crystal  system  functional  remark  result
an O vacancy with added H near the interface of amorphous Al2O3 on amorphous In3GaZn2O8  2.6 Å into the amorphous In3GaZn2O8 from interface 1  HSE06  one site in one model; a metastable level; the glass itself may hold the carrier; the passivant doesn't stay bonded at the defect; this method missed its lab check  trap energy E_T − E_V for the +2/+1 transition, with respect to the a-In3GaZn2O8 valence band 1.42 eV
regular O atom (as a self-trapping site) near the interface of amorphous HfO2 on amorphous In3GaZn2O8  within a-HfO2, 5.3 Å beyond interface 2, first shell of 2 Hf  r²SCAN  one site in one model; one charge is only metastable; the glass itself may hold the carrier; the carrier is trapped on other atoms nearby; the same calculation in HSE06 missed its lab check  trap energy E_T − E_V for the +1/0 transition, with respect to the a-In3GaZn2O8 valence band -0.04 eV